KNpSnCl6 [P-31c] by r2SCAN+U → valence band edge splitting ΔEv between spin channels 0.97 eV, conduction band edge splitting ΔEc between spin channels 0.59 eV
EuCa₃Br₈ [No. 166] by r2SCAN+rVV10 → valence band edge splitting ΔEv between spin channels 3.45 eV, conduction band edge splitting ΔEc between spin channels 0.53 eV
NpZnCsTe₃ [No. 63] by r2SCAN+rVV10 → valence band edge splitting ΔEv between spin channels 1.04 eV, conduction band edge splitting ΔEc between spin channels 0.29 eV
PuInKCl₅ [No. 2] by r2SCAN+U → valence band edge splitting ΔEv between spin channels 0.60 eV, conduction band edge splitting ΔEc between spin channels 1.55 eV
GdTeO₃F [No. 11] by r²SCAN → valence band edge splitting ΔEv between spin channels 0.03 eV, conduction band edge splitting ΔEc between spin channels 0.02 eV
Nb₂Ti₂EuNa₃O₁₂ [No. 1] by r²SCAN → valence band edge splitting ΔEv between spin channels 0.16 eV, conduction band edge splitting ΔEc between spin channels 2.16 eV
Ag2ZnF5 [Cc] by r²SCAN → valence band edge splitting ΔEv between spin channels 0.19 eV, conduction band edge splitting ΔEc between spin channels 2.02 eV
K9Eu3Si12O32F2 [P-1] by r²SCAN → valence band edge splitting ΔEv between spin channels 0.01 eV, conduction band edge splitting ΔEc between spin channels 0.00 eV
IrTl₂Br₂F₄ [No. 12] by r2SCAN+rVV10 → valence band edge splitting ΔEv between spin channels 0.15 eV, conduction band edge splitting ΔEc between spin channels 0.95 eV
Co2Fe3Cr(PO4)6 [R3] by r2SCAN+U → valence band edge splitting ΔEv between spin channels 0.16 eV, conduction band edge splitting ΔEc between spin channels 2.15 eV
MnNiFr₂F₆ [No. 160] by r2SCAN+U → valence band edge splitting ΔEv between spin channels 0.35 eV, conduction band edge splitting ΔEc between spin channels 0.61 eV
C₁₂H₂₄Cl₄CuN₆O₈S₂ [No. 2] by r2SCAN+rVV10 → valence band edge splitting ΔEv between spin channels 0.00 eV, conduction band edge splitting ΔEc between spin channels 1.68 eV